First-principles data

Compound, Symmetry, Functional, Effective mass of electrons [mₑ]
Ni2CrV3(PO4)6, P1, r2SCAN+U, 21.00